DFT results

We ran HSE06 ΔSCF on r2SCAN+rVV10 geometries on a C atom (bonded to O and 2 C; one of 2 alike) of intact adsorbed acetylacetone (enol) on amorphous HfO2 surface with F at an areal density of 6.7 atoms/nm² (adsorbate coverage of 0.84 per nm²) (remark: not checked against measurements; one small patch, and a learned potential made the glass; the surface is metastable, as it has a lower form; less sure, as electrons probably drifted into a level that the hole pulls down) and found that its C 1s XPS chemical shift vs. C bonded to O and 2 C in gaseous acetylacetone, C–O 1.25 Å, C–C 1.43–1.50 Å is 0.77 eV.